According to r2SCAN, Ir₄Mg (I4/m, no. 87) has a nearest neighbours (Ir–Ir) of 2.66 Å and a nearest neighbours (Mg–Ir) of 2.70 Å.

According to r2SCAN, La2Pd5Au12 (R-3m) has a nearest neighbours (Pd–Au) of 2.73 Å, a nearest neighbours (Au–Au) of 2.75 Å, a nearest neighbours (Pd–Pd) of 2.85 Å and a nearest neighbours (La–Pd) of 2.97 Å.

According to r2SCAN shifted to the HSE06 gap, PbAgTlF₆ (P4₂nm, no. 102) has a refractive index at long wavelengths of 1.73, an electronic permittivity of 2.98, a refractive index at 589 nm of 1.79, a birefringence at long wavelengths of 0.024, a birefringence at 589 nm of 0.016 and a Abbe number of 14.

At the r2SCAN level, Hf₂BTe (R-3m, no. 166) shows an energy of formation of -0.80 eV per atom.

According to r2SCAN, InAgGeO₄ (I-4, no. 82) has a field gradient Vzz (Ge) of 1.20 ×10²¹ V/m², a field gradient's asymmetry (Ge) of 0.00, a quadrupole coupling size (Ge) of 5.67 MHz, a highest NQR line (Ge) of 0.944 MHz, a field gradient Vzz (O) of -8.28 ×10²¹ V/m² and a field gradient's asymmetry (O) of 0.98.

At the r2SCAN+U level, potassium tetrafluoroferrate(III) (Cmcm, no. 63) shows a bulk over shear modulus of 1.94, a longitudinal sound speed of 5.20 km/s, a transverse sound speed of 2.87 km/s, a mean sound speed of 3.20 km/s, a Debye temperature of 384 K and a minimum lattice thermal conductivity of 0.99 W/(m K).

At the r2SCAN level, Ga₅Rh₆Cr (Cmmm, no. 65) shows a resistivity times mean free path along worst axis of 32.6 ×10⁻¹⁶ Ω m².

According to r2SCAN, HfBi₂CaO₆ (R3, no. 146) has a nearest neighbours (Hf–O) of 2.04 Å, a nearest neighbours (Bi–O) of 2.22 Å and a nearest neighbours (Ca–O) of 2.27 Å.

At the r2SCAN+rVV10 level, Tl₃OCl (P6₃/mmc, no. 194) shows an electron mass (in the ab plane) of 0.23 m_e and an electron mass (along c) of 2.3 m_e.

According to r2SCAN, AlFe₂ (C2/m, no. 12) has a mean Bader basin volume (Fe) of 14.1 Å³ and a mean Bader basin volume (Al) of 9.3 Å³.

At the r2SCAN level, In₂Mg₂SrBa₂ (R-3m, no. 166) shows an interband ε2 (0.5 eV) of 36, an interband ε2 (0.75 eV) of 29, an interband ε2 (1 eV) of 36, an interband ε2 (1.25 eV) of 34, an interband ε2 (1.5 eV) of 26 and an interband ε2 (2 eV) of 17.

According to r2SCAN+rVV10, C8H20N2O2S (C2/c) has a mean Bader charge (C) of 0.09 e, a mean Bader charge (H) of 0.06 e, a mean Bader charge (O) of -1.42 e, a mean Bader charge (N) of -1.40 e and a mean Bader charge (S) of 3.71 e.

According to r2SCAN, Nb₆Sr₇O₂₁ (R-3, no. 148) has a permittivity at 633 nm (ε1) of 2.8 and a permittivity at 633 nm (ε2) of 0.11.

At the r2SCAN level, pabstite (SnBaSi₃O₉) shows a mean Bader charge (Ba) of 1.72 e, a mean Bader charge (Sn) of 2.71 e, a mean Bader charge (Si) of 3.33 e and a mean Bader charge (O) of -1.60 e.

According to r2SCAN, Pd₂IrCa₈ (Cm, no. 8) has a field gradient Vzz (Pd) of -7.48 ×10²¹ V/m², a field gradient's asymmetry (Pd) of 0.48, a quadrupole coupling size (Pd) of 119 MHz and a highest NQR line (Pd) of 34.4 MHz.

At the r2SCAN level, Sn₄Rh₄La₃ (I-43m, no. 217) shows an absorption of a small sphere in water (400 to 700 nm) of 15 μm²/μm³ and an absorption of a small sphere in water (700 to 1350 nm) of 4.5 μm²/μm³.

At the r2SCAN level, K₃LaB₂O₆ (Pnnm, no. 58) shows a distance to the next valence band of 0.00 eV.

According to r2SCAN, Ir₆CoTi (P4/mmm, no. 123) has a shear modulus of 178 GPa, a Young's modulus of 450 GPa, a Poisson ratio of 0.27, a density of 18.8 g/cm³, a hydrostatic bulk modulus of 319 GPa and a universal anisotropy index of 0.60.

According to r2SCAN, ZnCu₂CaSi (Imm2, no. 44) has a bulk modulus of 85 GPa.

According to r2SCAN, Rh₃Te₂ (P2₁/m, no. 11) has a resistivity times mean free path along worst axis of 76.2 ×10⁻¹⁶ Ω m².

At the r2SCAN level, Sn₃Ru₂Y₃ (C2/m, no. 12) shows an absorption of a small sphere in water (400 to 700 nm) of 15 μm²/μm³ and an absorption of a small sphere in water (700 to 1350 nm) of 5.4 μm²/μm³.

At the r2SCAN level, Rh2HfGe (I4/mmm) shows a mean interband ε2 from 800 to 2500 nm of 22.

At the r2SCAN level, ZnNiCa (C2/m, no. 12) shows a bulk modulus of 55 GPa.

At the r2SCAN level, In₅Co₂La (Immm, no. 71) shows a largest spin moment within a sphere of 1.33 μB.

At the r2SCAN+U+rVV10 level, N₂H₈VF₅ (Pnma, no. 62) shows an electrons per atom (filled shells, F 2p) of 5.7 and a band centre from the valence band top (filled shells, F 2p) of -4.56 eV.

At the r2SCAN level, In₂Pd₃Sc (P4/mmm, no. 123) shows a states at the Fermi level per eV per atom of its element (Sc 3d) of 0.58, a states at the Fermi level per eV per atom of its element (Pd 4d) of 0.22, a states at the Fermi level per eV per atom of its element (In 5s) of 0.090 and a states at the Fermi level per eV per atom of its element (In 5p) of 0.36.

According to r2SCAN, Zn₂AuRh (P4/mmm, no. 123) has a states at the Fermi level of 0.17 per eV per atom.

According to r2SCAN+rVV10, Bi₂Ba₅O₂ (C2/m, no. 12) has an elastic constant (C44) of 27.2 GPa, an elastic constant (C55) of 17.2 GPa, an elastic constant (C66) of 6.8 GPa, an elastic constant (C15) of 5.6 GPa, an elastic constant (C25) of 3.5 GPa and an elastic constant (C35) of -3.0 GPa.

According to r2SCAN+U, Co₄MgCu₃O₁₂ (Im-3, no. 204) has a nearest neighbours (Cu–O) of 1.84 Å, a nearest neighbours (Co–O) of 1.88 Å and a nearest neighbours (Mg–O) of 2.47 Å.

According to r2SCAN+U, CuAgSbO₄ (Imma, no. 74) has an electrons per atom (filled shells, Ag 4d) of 9.9, a band centre from the valence band top (filled shells, Ag 4d) of -1.49 eV, an electrons per atom (filled shells, Cu 3d) of 9.2, a band centre from the valence band top (filled shells, Cu 3d) of -4.01 eV, an electrons per atom (filled shells, Sb 5s) of 0.8 and a band centre from the valence band top (filled shells, Sb 5s) of -9.18 eV.

At the r2SCAN level, AlZn₆Mn (P4/mmm, no. 123) shows a mean Bader charge (Mn) of 0.46 e, a mean Bader charge (Zn) of -0.22 e and a mean Bader charge (Al) of 0.86 e.

At the HSE06 level, C₄H₁₂CuN₁₀O₈ (P2₁/c, no. 14) shows a sizes of the largest moments within atomic spheres (Cu) of 0.70 μB.